DFT results

When the gas-phase reaction InF(OH)2 → In(OH)2 + F is calculated with a collision-limit estimate on ωB97M-V//PBE0-D3(BJ) (remark: not checked against measurements), the maximum possible log10 k∞ at 200 °C, k∞ in s⁻¹ is -32.5, the maximum possible log10 k∞ at 300 °C, k∞ in s⁻¹ is -23.8 and the maximum possible log10 k∞ at 400 °C, k∞ in s⁻¹ is -17.8. We ran r2SCAN on an O atom (bonded to 2 In and 2 Zn at 1.87 to 2.18 Å) in amorphous In-Zn-O with In:Zn = 1:1 (sample 3, generated by quenching, no defect introduced) (remark: such values missed their lab check; a learned potential made the glass) and found that its C_Q (e²qQ/h) of ¹⁷O is 1.83 MHz and its η (EFG) is 0.19.